Task: estimate the r2SCAN+rVV10 result for Y2TeS2 (Immm).
Answer: magnetic moment per atom 0.00 Bohr magnetons per atom

Q: What does r2SCAN+rVV10 give for Hg3ZrTe2Cl6 (P21/c)?
A: The magnetic moment per atom is 0.00 Bohr magnetons per atom.

Q: What does r2SCAN meta-GGA give for VCo4Be3 (P4/mmm)?
A: The magnetic moment per atom is 0.00 Bohr magnetons per atom.

Q: What does r2SCAN+rVV10 give for PdCd (P4/mmm)?
A: The magnetic moment per atom is 0.00 Bohr magnetons per atom.